[PBEsol + transition-state theory with r2SCAN vibrations] ZrSi2 [Cmcm], 0.2 at.% excess Si (remark: the same calculation in r2SCAN missed its lab check on diffusion in compounds; a lower path may exist): E_a of Si net-transport diffusivity (not tracer) at 300 °C, ∥ c = 2.22 eV, log₁₀ of the c-axis Si diffusivity for net mass transport (not the tracer diffusivity) in cm²/s at 100 °C = -31.0, log₁₀ of the c-axis Si diffusivity for net mass transport (not the tracer diffusivity) in cm²/s at 300 °C = -20.5, log₁₀ of the c-axis Si diffusivity for net mass transport (not the tracer diffusivity) in cm²/s at 400 °C = -17.6